1. B5C2 (space group P21/c): derived from r2SCAN and from AFQMC on cohesion (with the RPA's size correction) AFQMC cohesive energy density 0.930 eV/Å³